First-principles data

crystal, case, method, shortest bond length from Zr to the ligand's phosphoryl O [Å], longest bond length from Zr to the ligand's phosphoryl O [Å], Zr–O(hydroxide) bond distance [Å], shortest bond distance between zirconium and an aqua ligand [Å], longest Zr–water bond distance [Å]
aqueous [Zr(C2H5O7P2)(OH)(H2O)4], "dodecahedral, singlet, ligand bound by 3 phosphoryl O, protonated at alcohol O and phosphoryl O; ligand, in any protonation state: 1-hydroxyethane-1,1-diphosphonate", B3LYP-D4/C-PCM with no outer waters, 2.138, 2.279, 2.013, 2.306, 2.346